| crystal | space group | case | functional | work function [eV] |
|---|---|---|---|---|
| ReB2-type WB2 | P63/mmc | (11-20) surface | r2SCAN meta-GGA | 4.3 |
| NaAu2 | Fd-3m | (311) surface | r2SCAN meta-GGA | 3.9 |